Calculations on the point defect P_{S} in B1 PbS with DD-RSH-CAM yield a distance from the P atom to its nearest neighbour, Pb (charge -1) of 2.85 Å and a displacement of the P atom from the lattice site (charge -1) of 0.01 Å.